Fe3Pd13 in P4/mmm, No. 123
functional: r2SCAN
enthalpy of formation: -0.13 eV per atom

Ca3MgO4 in Cmmm, No. 65, point defect Cr(Mg)
functional: the study of a defect in HSE06 (with r2SCAN's lattice and size correction)
HSE06 donor charge transition level below the conduction band minimum: 2.18 eV
defect acceptor charge transition level (CTL) relative to EV from the HSE06 hybrid functional: 4.95 eV
depth of the deepest CTL from the closest band edge (HSE06 hybrid functional): 2.18 eV

low-pressure Mg3BN3, start: r²SCAN
functional: GW (G₀W₀@r2SCAN)
calculated energy gap: 3.29 eV

SnIrSe in Pbca
functional: the study of doping limits (r2SCAN, against HSE06's band edges)
p-type doping limit relative to the valence band maximum: -0.14 eV
n-type dopability limit below the conduction-band minimum (CBM): -0.27 eV
lower of the n-type and p-type doping limits: -0.27 eV